| crystal | symmetry | system | method | remark | result |
|---|---|---|---|---|---|
| monoclinic HfO2 | P21/c | Sn on Hf's site next to W on Hf's site, charge +1, spin 1/2, about C1 symmetry, nucleus: Hf with 7 O at 2.03 to 2.23 Å, 3.43 Å from the atom with the most spin | DFT-HSE06 | - | Voronoi spin population of the atom 0.006 electrons; s contribution to the site's PAW-sphere spin magnetisation 0.001 electrons; N_p↑ − N_p↓ in the atom's PAW sphere 0.001 electrons; N_d↑ − N_d↓ in the atom's PAW sphere 0.004 electrons |
| A-type lanthanum sesquioxide | - | Hf_La–N_O complex, charge +1, spin 1/2, on the O site with 6 La at a mean 2.73 Å, about C1 symmetry, nucleus: La with 6 O at 2.36 to 2.71 Å and 1 N at 2.75 Å, 2.75 Å from the atom with the most spin | r2SCAN on HSE06 geometries | this charge is never the stable one | Voronoi spin population of the atom -0.003 electrons |
| 4H-carborundum | - | B_C–Si_C complex, 4H polytype, charge 0, spin 1/2, on the quasi-cubic site of C and the quasi-cubic site of C, about C1 symmetry, nucleus: C with 4 Si at 1.88 to 1.90 Å, 6.15 Å from the atom with the most spin | r2SCAN on HSE06 geometries | - | Voronoi spin population of the atom 0.042 electrons |
| monoclinic zirconium(IV) oxide | P2₁/c | C_O–Mg_Zr complex, charge 0, spin 1, on the O site with 3 Zr at a mean 2.09 Å, about C1 symmetry, nucleus: Zr with 6 O at 2.04 to 2.32 Å and 1 C at 2.52 Å, 2.52 Å from the atom with the most spin | PBEsol on HSE06 geometries | - | Voronoi spin population of the atom 0.102 electrons |
| zinc-blende InP | F-43m | Ga on P's site, charge -1, spin 1/2, about C1 symmetry, nucleus: P with 4 In at 2.56 to 2.57 Å, 4.24 Å from the atom with the most spin | PBEsol on HSE06 geometries | - | Voronoi spin population of the atom 0.056 electrons |
| diamond cubic Si | Fd-3m | Au on Si's site next to Sb on Si's site, charge +1, spin 1/2, about Cs symmetry, nucleus: Si with 4 Si at 2.35 to 2.37 Å, 7.81 Å from the atom with the most spin, mean of 2 alike | r2SCAN on HSE06 geometries | the ground state is unsure | Voronoi spin population of the atom 0.017 electrons |
| zinc-blende gallium monophosphide | - | Si_Ga–V_P complex, charge -1, spin 1/2, about C1 symmetry, nucleus: P with 4 Ga at 2.35 to 2.41 Å, 2.41 Å from the atom with the most spin | DFT-HSE06 | a lower, rearranged state exists | Voronoi spin population of the atom 0.069 electrons; s contribution to the site's PAW-sphere spin magnetisation 0.008 electrons; N_p↑ − N_p↓ in the atom's PAW sphere 0.029 electrons; N_d↑ − N_d↓ in the atom's PAW sphere 0.003 electrons |
| cubic diamond (carbon) | - | B_C–Sn_C complex, charge 0, spin 1/2, about C3v symmetry, nucleus: C with 4 C at 1.51 to 1.56 Å, 4.37 Å from the atom with the most spin, mean of 3 alike | r2SCAN on HSE06 geometries | - | Voronoi spin population of the atom 0.012 electrons |
| HfZrO4 | Pc | Pt on Hf's site, polar orthorhombic phase, Hf and Zr in alternate (001) planes, charge -3, spin 1/2, about C1 symmetry, nucleus: Hf with 7 O at 1.99 to 2.29 Å, 3.21 Å from the atom with the most spin | r2SCAN on HSE06 geometries | this charge is never the stable one | Voronoi spin population of the atom -0.004 electrons |
| zinc-blende GaAs | F-43m | interstitial W, charge +2, spin 1, about C3v symmetry, nucleus: Ga with 4 As at 2.40 to 2.55 Å and 1 W at 2.56 Å, 2.56 Å from the atom with the most spin | r2SCAN on HSE06 geometries | - | Voronoi spin population of the atom 0.002 electrons |
| beta-trisilicon tetranitride | P6₃/m | Os_Si, charge +1, spin 1/2, about Cs symmetry, nucleus: Si with 4 N at 1.71 to 1.73 Å, 3.02 Å from the atom with the most spin, mean of 2 alike | PBEsol on HSE06 geometries | - | Voronoi spin population of the atom 0.007 electrons |
| cubic Y2O3 | Ia-3 | F on O's site next to interstitial H, charge -1, spin 1/2, about C1 symmetry, nucleus: Y with 6 O at 2.24 to 2.38 Å, 3.66 Å from the atom with the most spin | r2SCAN on HSE06 geometries | - | Voronoi spin population of the atom 0.138 electrons |
| rutile TiO2 | P42/mnm | Mn on Ti's site, charge +1, spin 2, about C1 symmetry, nucleus: Mn with 6 O at 1.86 to 1.96 Å, part of the defect and with the most spin | DFT-HSE06 | a lower, rearranged state exists | Voronoi spin population of the atom 2.864 electrons; s contribution to the site's PAW-sphere spin magnetisation 0.013 electrons; N_p↑ − N_p↓ in the atom's PAW sphere 0.023 electrons; N_d↑ − N_d↓ in the atom's PAW sphere 2.833 electrons |
| InGaZnO4 | P2/m | Co on Ga's site, Ga and Zn ordered in rows, charge -1, spin 3/2, about Cs symmetry, nucleus: Ga with 5 O at 1.85 to 2.20 Å, 3.31 Å from the atom with the most spin, mean of 2 alike | r2SCAN on HSE06 geometries | - | Voronoi spin population of the atom 0.004 electrons |
| hafnium(IV) silicate | I4₁/amd | P_Si–V_Si complex, charge 0, spin 1/2, about C1 symmetry, nucleus: Si with 4 O at 1.62 to 1.63 Å, 2.9 Å from the atom with the most spin | DFT-HSE06 | - | Voronoi spin population of the atom 0.000 electrons |
| alpha-quartz silicon(IV) oxide | - | Hf_Si–Cuᵢ complex, charge 0, spin 1/2, about C1 symmetry, nucleus: Si with 4 O at 1.59 to 1.62 Å, 4.72 Å from the atom with the most spin | r2SCAN on HSE06 geometries | this charge is never the stable one | Voronoi spin population of the atom 0.002 electrons |